r²SCAN + spin-orbit coupling run on yavapaiite-type BaTi(PO4)2, mobile holes (h⁺) finished: Seebeck coefficient (1e+18 cm⁻³ doping, 900 K) = 803 μV/K, Seebeck coefficient (1e+19 cm⁻³ doping, 900 K) = 605 μV/K, Seebeck coefficient (1e+20 cm⁻³ doping, 900 K) = 407 μV/K, Seebeck coefficient (1e+21 cm⁻³ doping, 900 K) = 211 μV/K
HSE06 + spin-orbit coupling run on Al2Te5 in C2/m, mobile holes (h⁺) finished: Seebeck coefficient (1e+18 cm⁻³ doping, 900 K) = 692 μV/K, Seebeck coefficient (1e+19 cm⁻³ doping, 900 K) = 495 μV/K, Seebeck coefficient (1e+20 cm⁻³ doping, 900 K) = 301 μV/K, Seebeck coefficient (1e+21 cm⁻³ doping, 900 K) = 124 μV/K